With HSE06 hybrid DFT, we obtain for the (103) facet of stannite-type Cu2MnSnSe4 (terminated by half a plane of Mn over Se, from the bulk band edges) a conduction band minimum below the vacuum level of 4.8 eV.
With r2SCAN meta-GGA, we obtain for the (10-2) facet of CaP4 (P2_1/c) (terminated by P over P and Ca, from the bulk band edges) a conduction band minimum below the vacuum level of 3.6 eV.
Calculations on the (131) facet of ordered Ge0.0625Si0.9375 (P-1) (terminated by GeSi15 over GeSi15, from the bulk band edges) with r2SCAN meta-GGA yield a conduction band minimum below the vacuum level of 4.3 eV.
With HSE06 hybrid DFT, we obtain for the (001) facet of Ba2PdO3 (Immm) (terminated by O over Ba, from the bulk band edges) a conduction band minimum below the vacuum level of 1.6 eV.
Calculations on the (001) facet of Lu2O2(O2) (C2/m) (terminated by O over Lu, from the bulk band edges) with HSE06 hybrid DFT yield a conduction band minimum below the vacuum level of 0.8 eV.
Calculations on the (110) surface of Sr2PtIrO6 (C2/m) (ending in O over Sr, from the bulk band edges) with HSE06 hybrid DFT yield a conduction band minimum below the vacuum level of 4.5 eV.
With HSE06 hybrid DFT, we obtain for the (110) facet of NbVO4 (C2/m) (terminated by O over O and V, from the bulk band edges) a conduction band minimum below the vacuum level of 3.3 eV.
Calculations on the (001) facet of MgZrN2 (I4_1/amd) (terminated by N over MgZr, from the bulk band edges) with r2SCAN meta-GGA yield a conduction band minimum below the vacuum level of 3.4 eV.
With HSE06 hybrid DFT, we obtain for the (100) facet of Ca3AlP3 (Pnma) (terminated by P over Ca, from the bulk band edges) a conduction band minimum below the vacuum level of 2.2 eV.
Calculations on the (100) facet of Cu4Mo5O17 (P-1) (terminated by half a plane of O over O, half a plane of O and O, from the bulk band edges) with HSE06 hybrid DFT yield a conduction band minimum below the vacuum level of 4.8 eV.
Calculations on the (010) facet of Y2WO6 (P2_12_12_1) (terminated by half a plane of Y over 4 O, 3 O, YO, Y, 3 O, W2O, W2O, 3 O, Y, YO, 3 O, 4 O, 4 Y and 4 O, from the bulk band edges) with HSE06 hybrid DFT yield a conduction band minimum below the vacuum level of 2.0 eV.
With r2SCAN meta-GGA, we obtain for the (10-10) facet of beta-MoSi2 (P6_222) (terminated by half a plane of Mo over 2 Si, from the bulk band edges) a conduction band minimum below the vacuum level of 3.6 eV.
With r2SCAN meta-GGA, we obtain for the (120) facet of Ta9VO25 (I-4) (terminated by O over O, O and O, from the bulk band edges) a conduction band minimum below the vacuum level of 5.0 eV.
Calculations on the (210) facet of Ca6HfO8 (Fm-3m) (terminated by O over Ca2HfO2, from the bulk band edges) with r2SCAN meta-GGA yield a conduction band minimum below the vacuum level of 0.7 eV.
Calculations on the (10-1) facet of Ca4Ru2O9 (P2_1/c) (terminated by 3 O over CaRu2, from the bulk band edges) with HSE06 hybrid DFT yield a conduction band minimum below the vacuum level of 3.5 eV.
Calculations on the (101) surface of Cs2Bi2MnS5 (Pnma) (ending in S over Mn, from the bulk band edges) with HSE06 hybrid DFT yield a conduction band minimum below the vacuum level of 2.7 eV.
With HSE06 hybrid DFT, we obtain for the (021) facet of ZnInF3 (Cmcm) (terminated by F over InF, from the bulk band edges) a conduction band minimum below the vacuum level of 4.3 eV.
With HSE06 hybrid DFT, we obtain for the (110) facet of pyroxene CaZnGe2O6 (terminated by O over ZnO, from the bulk band edges) a conduction band minimum below the vacuum level of 4.0 eV.
With r2SCAN meta-GGA, we obtain for the (001) facet of ErBi2O4Cl (P4/mmm) (terminated by half a plane of Cl over Bi, from the bulk band edges) (remark: 4f levels left out) a conduction band minimum below the vacuum level of 5.0 eV.
Calculations on the (110) facet of AgCd2InS4 (I-42m) (terminated by Cd2S2 over AgInS2, from the bulk band edges) with r2SCAN+rVV10 yield a conduction band minimum below the vacuum level of 5.0 eV.
Calculations on the (110) facet of Gd11Y5O24 (C2) (terminated by GdO3 over 2 Gd and YO3, from the bulk band edges) with r2SCAN meta-GGA yield a conduction band minimum below the vacuum level of 0.7 eV.
With r2SCAN+rVV10, we obtain for the (011) facet of Ba2FeSbS5 (Pnma) (terminated by BaS over SbS2, from the bulk band edges) a conduction band minimum below the vacuum level of 3.2 eV.
With r2SCAN+U, we obtain for the (11-20) facet of HfV2MoO6 (R3) (terminated by O over 2 O, from the bulk band edges) a conduction band minimum below the vacuum level of 3.7 eV.
With r2SCAN meta-GGA, we obtain for the (001) facet of ordered CuGaSe0.5S1.5 (C2) (terminated by S over Ga, from the bulk band edges) a conduction band minimum below the vacuum level of 4.3 eV.
Calculations on the (010) facet of alpha-Y2Si2O7 (terminated by O (out of 3 O) over O, 2 O (out of 3 O) and Si, from the bulk band edges) with r2SCAN meta-GGA yield a conduction band minimum below the vacuum level of 2.1 eV.
Calculations on the (101) facet of CsAgF3 (I4/mcm) (terminated by half a plane of CsF over F, from the bulk band edges) with HSE06 hybrid DFT yield a conduction band minimum below the vacuum level of 5.0 eV.
Calculations on the (210) facet of Cs3NiF7 (P4/mbm) (terminated by Cs over CsF (out of CsNiF), F and 2 F, from the bulk band edges) with r2SCAN+U yield a conduction band minimum below the vacuum level of 4.6 eV.
With HSE06 hybrid DFT, we obtain for the (101) facet of RbF·H2O (Pnma) (terminated by RbO2 over 2 H, from the bulk band edges) a conduction band minimum below the vacuum level of 0.4 eV.
Calculations on the (001) facet of ordered CdSn0.5Si0.5P2 (I-4) (terminated by half a plane of P over CdSi, from the bulk band edges) with HSE06 hybrid DFT yield a conduction band minimum below the vacuum level of 4.1 eV.
With r2SCAN meta-GGA, we obtain for the (001) surface of Zn3Ta2O8 (C2/c) (ending in half a plane of Zn over 2 O, from the bulk band edges) a conduction band minimum below the vacuum level of 2.9 eV.
With HSE06 hybrid DFT, we obtain for the (110) facet of C14H8AgN5 (C2/c) (terminated by Ag over N, H and N, from the bulk band edges) a conduction band minimum below the vacuum level of 3.3 eV.
Calculations on the (10-11) surface of KBiSe2 (R-3m) (ending in half a plane of Bi over Se, from the bulk band edges) with r2SCAN+rVV10 yield a conduction band minimum below the vacuum level of 3.2 eV.